{"formula": "the reaction CH3NH* → CH3N* + H* on W(110)", "xc": "harmonic transition-state theory on r²SCAN+rVV10//rev-vdW-DF2", "remark": "the same calculation in rev-vdW-DF2 missed its lab check on barriers", "log10 of the forward rate constant in s⁻¹ (200 °C)": 11.1, "log10 of the forward rate constant in s⁻¹ (300 °C)": 11.5, "log10 of the forward rate constant in s⁻¹ (400 °C)": 11.8, "log10 of the backward rate constant in s⁻¹ (300 °C, per site at unit coverages)": -1.0}
{"formula": "wurtzite AlN doped with 8.33% Y on the cation sites", "case": "(0001) epitaxial film, -3% biaxial strain, alloy modeled by one Al44Y4N48 SQS", "xc": "r2SCAN meta-GGA", "remark": "not checked against measurements", "lattice constant a [Å]": 3.075, "lattice constant c [Å]": 5.129}
{"formula": "hexagonal SiC (4H, P6₃mc) containing 7.6×10²⁰ Sb atoms/cm³ in place of 1.56% of the C atoms", "case": "dopants: neutral and periodic, site: hexagonal, neighbors: 4 Si, lattice: undoped r2SCAN, site symmetry: 3m, SOC: off", "xc": "r2SCAN meta-GGA", "remark": "not checked against measurements; another form is close in energy, and other methods may prefer it", "dopant scattering potential for electrons (rms matrix element times cell volume, between states 1.18 Å⁻¹ apart and 0.00 eV from the band edge) [eV Å³]": 150}
{"formula": "cubic RuAl intermetallic", "sg": "Pm-3m", "case": "under [110] uniaxial compressive stress", "xc": "r2SCAN meta-GGA", "Young's modulus (at small strain) [GPa]": 306}
{"formula": "isolated neutral Ar–Y atom pair", "case": "lowest-energy spin-unrestricted solution found", "xc": "scalar-relativistic MP2", "remark": "unlike r2SCAN's", "net number of unpaired spins (1 Å apart)": 1, "net number of unpaired spins (1.1 Å apart)": 1, "net number of unpaired spins (1.2 Å apart)": 1}
{"formula": "carbon-doped oxide (SiCOH) with two CH3 for every three Si (amorphous Si27C18O45H54 model)", "case": "reaction Si-O + NH3 → Si-NH2 + H-O of one molecule with one Si-O bond, mean from a sample of 3 typical bonds", "xc": "PBE0-D3(BJ) on r²SCAN+rVV10 geometries", "remark": "the same calculation in r2SCAN+rVV10 missed its lab check on reaction energies; the glass is a bond-switching model", "reaction energy (from the free gas and the empty glass, negative if favourable) [eV]": 0.66}
{"formula": "hexagonal WC (tungsten carbide)", "sg": "P-6m2", "case": "isolated [2-1-10] wire in vacuum, 1.54 nm in diameter,, 52 atoms/cell, cell formula W26C26", "xc": "r2SCAN meta-GGA", "share of the bulk's bonds lost in the ideal cut (bonds of up to 2.64 Å) [%]": 14, "share of undercoordinated atoms in the ideal cut [%]": 40}
{"formula": "first transition state in the aqueous cleavage of the Si-O bond of SiF2-O in the ring SiF2O(SiH2O)2 (a cluster model of strained SiO2) by HF", "case": "3 further explicit waters, etchant at 1 mol/L, associative path; at this point: Si-F forms and 2 H transfers", "xc": "ωB97M-V/SMD//B3LYP-D4", "Si-O Wiberg bond order (bond to the leaving group)": 0.71, "intrinsic atomic orbital charge on the central Si [e]": 2.02, "intrinsic atomic orbital charge on the leaving O [e]": -1.01, "Si-F Wiberg bond order (forming bond)": 0.17}
{"formula": "gaseous AlH3(NMe3)", "case": "name: trihydrido(trimethylamine)aluminium", "xc": "binary-encounter-Bethe (BEB) theory on Hartree-Fock orbitals with an ωB97M-V threshold", "remark": "not checked against measurements", "electron-impact ionization rate coefficient (Maxwellian electrons, kT = 2 eV) [m³/s]": 4.6e-16, "electron-impact ionization rate coefficient (Maxwellian electrons, kT = 3 eV) [m³/s]": 3.5e-15, "electron-impact ionization rate coefficient (Maxwellian electrons, kT = 5 eV) [m³/s]": 2.1e-14, "electron-impact ionization rate coefficient (Maxwellian electrons, kT = 10 eV) [m³/s]": 1.1e-13}
{"formula": "amorphous Si3N4 with 4.3 NH2 and 4.3 NH per nm²", "case": "reaction N-H* + Ru(EtCp)2 → N-Ru(EtCp)* + EtCpH (Ru(EtCp)2 = bis(ethylcyclopentadienyl)ruthenium) at a full inhibitor layer of acetylacetone (enol) (bound by Hacac + NH2* → C5H7O2* + NH3; 3.4 per nm²), less one molecule per cell,, 1.16 nm² cell, gas at 10 Pa", "xc": "transition-state theory on optB88-vdW//r²SCAN+rVV10", "remark": "not checked against measurements; its edge-sharing tetrahedra may be unusually reactive; one patch of a glass that a learned potential made; the slab has a lower form; with estimated vibrations", "Arrhenius activation energy of the reaction from the adsorbed state (250 °C) [eV]": 3.14, "log10 of the rate constant of the reaction from the adsorbed state in s⁻¹ (250 °C)": -17.3, "log10 of the reverse rate constant in s⁻¹ (250 °C)": 7.1, "Arrhenius activation energy of desorption of the gaseous product (250 °C) [eV]": 0.66, "log10 of the rate constant of desorption of the gaseous product in s⁻¹ (250 °C)": 12.1, "log10 of the reaction probability per collision (250 °C)": -26.1}
{"formula": "dissociative electron ionisation of an isolated SnH2Br2 molecule into SnH2Br⁺, atomic bromine and 2 outgoing electrons", "xc": "r²SCAN-D4//ωB97X-D3(BJ)", "remark": "not checked against measurements", "thermochemical threshold energy at 0 K [eV]": 11.11}
{"formula": "amorphous InGaZnO4 of low density (5.53 g/cm³)", "case": "In atom (bonded to 4 O; 2.79 Å from the defect) at an O vacancy (charge +2; the missing O was bonded to 2 In, 1 Ga and 1 Zn; nearest metals Ga at 2.0 Å, Zn at 2.0 Å, In at 2.2 Å, In at 2.7 Å and In at 2.8 Å)", "xc": "r2SCAN meta-GGA", "remark": "not checked against measurements; a learned potential made the glass; without the cell's charged background, about 0.2 eV higher per unit of positive charge; with the core hole its sign may differ", "initial-state In 1s binding-energy shift (relative to its element's mean in the defect-free film) [eV]": 0.40, "initial-state In 1s binding-energy shift (relative to the same atom without the defect) [eV]": 0.26}
{"formula": "Hf0.5Zr0.5O2:Gd,Ta (12.5 and 12.5 cat%, respectively) in the monoclinic P21/c phase", "case": "zero stress, one Hf12Zr12Gd4Ta4O64 special quasirandom structure (SQS)", "xc": "r²SCAN+rVV10", "effective coordination number of Gd": 6.7, "mean bond length of Gd [Å]": 2.275, "effective coordination number of Hf": 6.7, "mean bond length of Hf [Å]": 2.132, "effective coordination number of Zr": 6.7, "mean bond length of Zr [Å]": 2.142}
{"formula": "4H-SiC", "case": "B interstitial defect, total magnetic moment 1 μB for q = 0 and 0 μB for q = -1", "xc": "HSE06 hybrid DFT", "remark": "one charge is never the lowest (negative U); such values missed their lab check", "relaxation energy (charge 0, from the geometry of charge -1) [eV]": 0.71, "Huang Rhys factor (charge 0, from the geometry of charge -1)": 18, "effective phonon energy (charge 0, along the 0/-1 configuration coordinate) [meV]": 35, "relaxation energy (charge -1, from the geometry of charge 0) [eV]": 0.93, "Huang Rhys factor (charge -1, from the geometry of charge 0)": 14, "effective phonon energy (charge -1, along the 0/-1 configuration coordinate) [meV]": 65}
{"formula": "SiO2(101) surface (α-cristobalite) bearing 4.9 OH/nm² as single silanols", "case": "reaction O-AlCl2* + H2O + H2O → O-AlCl(OH)* + HCl + H2O (co-reactant's ligand exchange; following O-H* + AlCl3 → O-AlCl2* + HCl; the grafted Al is bonded to one O and one OH of the surface), A = 1.63 nm² per surface cell", "xc": "r²SCAN+rVV10", "remark": "the saddle covers only part of the step", "lower bound on the transition state's imaginary frequency [cm-1]": 51}
{"formula": "the gas-phase dissociation InCl2I⁻ → InCl2 + I⁻", "xc": "ωB97M-V//ωB97X-D3(BJ)", "remark": "not checked against measurements", "dissociation energy at 0 K [eV]": 2.06}
{"formula": "initially bare Cu(111), after adsorbing 27.3 O per nm²", "case": "reaction 1/2 O2(g) → O(surface), 0.66 nm² cell", "xc": "rev-vdW-DF2//r²SCAN+rVV10", "remark": "r2SCAN+rVV10 missed its lab check; a rebuilt layer, which a real surface needn't reach; its electronic state is in doubt", "mean reaction energy (from zero up to this coverage) [eV]": -1.34, "mean reaction energy (from 18.2 per nm² up to this coverage) [eV]": -1.27}
{"formula": "OsAl", "sg": "Pm-3m", "case": "Al vacancy", "xc": "r²SCAN + transition-state theory with r²SCAN vibrations", "remark": "this method missed its lab check on diffusion in compounds; its lowest form is Os vacancy plus Os on Al's site; uses lower magnetic states in which it wasn't relaxed", "log10 of the defect's own diffusion coefficient in cm²/s at 300 °C": -29.4}
{"formula": "reaction Al(Me-amd)(CH3)* → Al(Me-amd)* + CH3* on Ni(111)", "case": "Me-amd: N,N'-dimethylacetamidinate", "xc": "rev-vdW-DF2", "Al-C distance in the transition state (breaking bond) [Å]": 2.49, "magnitude of the transition state's imaginary frequency (rigid slab) [cm-1]": 89, "net Bader charge on the adsorbate in the transition state [e]": 0.89, "zero-point correction to the forward barrier [eV]": -0.02}
{"formula": "ferroelectric orthorhombic HfO2", "case": "Hf-site Si, charge -1, spin 1/2, about C1 symmetry, nucleus: O with 1 Si at 1.68 Å and 2 Hf at 2.17 to 2.22 Å, 1.68 Å from the atom with the most spin", "xc": "HSE06 hybrid DFT", "remark": "the electron may be partly the host's own", "isotropic ¹⁷O hyperfine coupling a [MHz]": -68.4, "axial ¹⁷O hyperfine coupling b (A∥ = a + 2b) [MHz]": -10.7, "net spin on the atom (in its Voronoi cell) [electrons]": 0.066, "net s spin on the atom (in its PAW sphere) [electrons]": 0.008, "net p spin on the atom (in its PAW sphere) [electrons]": 0.047}
{"formula": "2H-MoS2 (P63/mmc) with Ta on 12.5% of the Mo sites (2.3×10²¹ cm⁻³)", "case": "bulk layered crystal, periodic array of neutral dopants, at the undoped r2SCAN+rVV10 lattice, no spin-orbit coupling", "xc": "LAK on r²SCAN+rVV10 geometries", "remark": "not checked against measurements", "dopant scattering potential for holes (rms matrix element times cell volume, between states 1.14 Å⁻¹ apart and 0.90 eV from the band edge) [eV Å³]": 68}
{"formula": "corundum (Al2O3)", "case": "Al-site As, charge -3, spin 1/2, about C1 symmetry, nucleus: O with 4 Al at 1.83 to 2.00 Å, 2.89 Å from the atom with the most spin", "xc": "HSE06 hybrid DFT", "remark": "this charge is never the stable one", "net p spin on the atom (in its PAW sphere) [electrons]": 0.027}
{"formula": "polar orthorhombic (Pca21) HfO2 with Er on 6.25% of the cation sites and compensating vacancies on 1.56% of the O sites", "case": "(111) film at +2% biaxial strain, one quasi-random Hf30Er2O63 cell", "xc": "r²SCAN+rVV10", "mean Bader charge of Er [e]": 2.21, "mean Bader charge of Hf [e]": 2.73, "mean Bader charge of O [e]": -1.37}
{"formula": "electron-induced loss of a singly charged chlorine cation from gas-phase VCl3I leaving neutral VCl2I and 2 free electrons", "xc": "B2GP-PLYP-D3(BJ)//ωB97X-D3(BJ)", "remark": "not checked against measurements", "thermochemical threshold energy at 0 K [eV]": 16.44}